r²SCAN predicts that rhombohedral ScAsO3 (R3m, rhombohedral) has a static εr of 9.3.
r²SCAN and PBEsol gives orthorhombic GdPS (Pnma, orthorhombic) a static εr of 20.0.
r²SCAN gives anti-ReO3 Cu3N a static εr of 12.9.
r²SCAN predicts that monoclinic InLiP2O7 (P21, monoclinic) has a static εr of 6.1.